We ran DFT-r2SCAN on Cu3Zn2Ga (space group Cmmm) and found that its elastic shear modulus is 35.9 GPa, its Young's modulus is 98.7 GPa, its Poisson ratio (ν) is 0.38, its crystallographic density Dx is 8.56 g cm⁻³, its B is 133 GPa and its elastic anisotropy index Aᵁ is 22.

When platinum silicide (space group R-3m) is calculated with DFT-r2SCAN, the volume-normalized absorption cross section of a small nanosphere in water (400–700 nm) is 23 μm²/μm³ and the volume-normalized absorption cross section of a small nanosphere in water (700–1350 nm) is 4.0 μm²/μm³.

When CuCoSe6 (space group P-1) is calculated with DFT-r2SCAN, the CIELAB lightness is 71, the redness (a*) is 0.00, the b* is 1 and the colour coordinate C* (CIELAB) is 1.

We ran DFT-r2SCAN on LaMg2Cu9 (space group P63/mmc) and found that its PDOS(EF) of lanthanum 5d orbitals per eV per atom of La is 0.98, its PDOS(EF) of lanthanum 4f orbitals per eV per atom of La is 0.097 and its PDOS(EF) of copper 3d orbitals per eV per atom of Cu is 0.10.

We ran DFT-HSE06 on BiInO3 (space group R3c) and found that its theoretical bandgap is 4.26 eV.

We ran r²SCAN+U on GdAg2CrO4 (space group P-3m1) and found that its mean local plus induced spin moment per Gd atom is 7 μ_B and its mean local plus induced spin moment per Cr atom is 3 μ_B.

When Ti3NbPd12 (space group P4/mmm) is calculated with DFT-r2SCAN, the PDOS(EF) of titanium 3d orbitals per eV per atom of Ti is 1.57, the PDOS(EF) of niobium 4d orbitals per eV per atom of Nb is 2.10 and the PDOS(EF) of palladium 4d orbitals per eV per atom of Pd is 0.15.

When La2CoInGa (space group P4/mmm) is calculated with DFT-r2SCAN, the n(In 5s) per atom summed over filled states is 1.3, the occupied In 5s band centre relative to EF is -5.09 eV, the n(In 5p) per atom summed over filled states is 2.0, the occupied In 5p band centre relative to EF is -1.11 eV, the n(Ga 4s) per atom summed over filled states is 1.2 and the occupied Ga 4s band centre relative to EF is -6.36 eV.

When Ba4Y3F17 (space group P1) is calculated with DFT-HSE06, the theoretical bandgap is 8.97 eV.

We ran r²SCAN+U on Li2MnP2O7 (space group P21/c) and found that its B0 is 76 GPa.

When Y2Ni2Ir2P3 (space group I-4m2) is calculated with DFT-r2SCAN, the B0 is 172 GPa.

We ran r²SCAN+rVV10 on BaAg2TiSe3S (space group P1) and found that its C11 is 68.0 GPa, its C12 is 27.9 GPa, its C13 is 38.8 GPa, its C22 is 51.6 GPa, its C23 is 30.3 GPa and its C33 is 59.9 GPa.

We ran r²SCAN+rVV10 on rock-salt holmium antimonide and found that its ε1 at 633 nm is 8.2 and its imaginary part of the dielectric constant at a wavelength of 633 nm is 12.

When MnAgZn4 (space group P4/mmm) is calculated with DFT-r2SCAN, the average Mn Bader charge is 0.44 e, the average Ag Bader charge is -0.22 e and the average Zn Bader charge is -0.05 e.

When PdAu2Zn3 (space group P4/mmm) is calculated with DFT-r2SCAN, the volume-normalized absorption cross section of a small nanosphere in water (400–700 nm) is 27 μm²/μm³ and the volume-normalized absorption cross section of a small nanosphere in water (700–1350 nm) is 0.86 μm²/μm³.

When MnCu3Au4 (space group Pmma) is calculated with DFT-r2SCAN, the theoretical Eg (with SOC) is 0.00 eV.